r2SCAN+U gives monoclinic O11PbV6 (C2/m) a 6s-projected local density of states at the Fermi level per eV per lead atom of 0.00, a 6p-projected local density of states at the Fermi level per eV per lead atom of 0.006, a 3d-projected local density of states at the Fermi level per eV per vanadium atom of 0.17 and a 2p-projected local density of states at the Fermi level per eV per oxygen atom of 0.026.
r2SCAN gives tetragonal PdRh2Ta (P4/mmm) a formation energy from the elements of -0.56 eV atom⁻¹.
r2SCAN predicts that monoclinic GeLa2Ni2 (C2/c) has an elastic stiffness C11 of 116 GPa, an elastic stiffness C12 of 68.4 GPa, an elastic stiffness C13 of 56.5 GPa, an elastic stiffness C22 of 116 GPa, an elastic stiffness C23 of 73.1 GPa and an elastic stiffness C33 of 125 GPa.
r2SCAN gives trigonal AlLi2Pd3 (P-3m1) a formation energy from the elements of -0.70 eV atom⁻¹.
r2SCAN gives Ce2AmN3 (Immm) a Ce–N nearest-neighbor distance of 2.48 Å and an Am–N nearest-neighbor distance of 2.54 Å.
r2SCAN gives orthorhombic O5PTe (Pnma) a volume-normalised absorption cross-section of a small spherical particle in water over 400–700 nm of 4.6 μm²/μm³ and a volume-normalised absorption cross-section of a small spherical particle in water over 700–1350 nm of 20 μm²/μm³.
r2SCAN+rVV10 predicts that orthorhombic AgBaLaS3 (Cmcm) has an n-type DOS effective mass of 0.85 m0, an effective conduction band density of states (300 K) of 2e+19 per cm³, a ΔE to next CB of 0.35 eV, a hole effective mass of 1.2 m0, a valence band DOS mass of 1.3 m0 and an effective DOS Nv (T = 300 K) of 3.9e+19 per cm³.
r2SCAN predicts that tetragonal Bi2ErIO4 (P4/mmm) has an elastic stiffness C11 of 172 GPa, an elastic stiffness C12 of 85.6 GPa, an elastic stiffness C13 of 34.0 GPa, an elastic stiffness C33 of 86.6 GPa, an elastic stiffness C44 of 28.9 GPa and an elastic stiffness C66 of 85.2 GPa.
r2SCAN predicts that monoclinic CoHfKSe3 (P21/m) has a formation energy from the elements of -1.25 eV atom⁻¹.
r2SCAN predicts that Ba3ZnTa2O9 (P-3m1) has a ⟨q_Bader⟩(Ba) of 1.59 e, a ⟨q_Bader⟩(Zn) of 1.40 e, a ⟨q_Bader⟩(Ta) of 2.95 e and a ⟨q_Bader⟩(O) of -1.34 e.
HSE06 predicts that tetragonal GdIO (P4/nmm) has a theoretical E_gap of 4.51 eV.
r2SCAN+U gives monoclinic AlF6FeTl (C2) a Fe-site μ_spin magnitude (incl. SOC) of 3.50 μ_B and a net spin moment with SOC of 4.00 μB per formula unit.
r2SCAN predicts that orthorhombic HfNbSb (Pmmn) has an imaginary part of the dielectric constant due to interband transitions at 0.5 eV of 55, an imaginary part of the dielectric constant due to interband transitions at 0.75 eV of 52, an imaginary part of the dielectric constant due to interband transitions at 1 eV of 39, an imaginary part of the dielectric constant due to interband transitions at 1.25 eV of 28, an imaginary part of the dielectric constant due to interband transitions at 1.5 eV of 24 and an imaginary part of the dielectric constant due to interband transitions at 2 eV of 23.
r2SCAN+SOC predicts that trigonal Br6InMgSc (P312) has a spin splitting ΔEVB of 0.00 meV, a coefficient α of the SOC-induced valence-band spin splitting of 0.08 eV Å, a conduction-electron spin splitting of 0.00 meV and a spin-splitting parameter α of the conduction band of 0.05 eV Å.
HSE06 gives tetragonal AsEuIn (P4/nmm) a theoretical E_gap of 0.00 eV.
r2SCAN+rVV10 predicts that rhombohedral Er3S8ScTl4 (R-3m) has a volume of 24.6 Å³/atom.